Simulation summary

formula, space group, theory, result
Ga₂Ti₆C (0001), P3̄m1, r2SCAN meta-GGA, work function 4.2 eV
InPt₂Y, P6₃/mmc, linear response in r²SCAN, electron-phonon coupling λ 0.44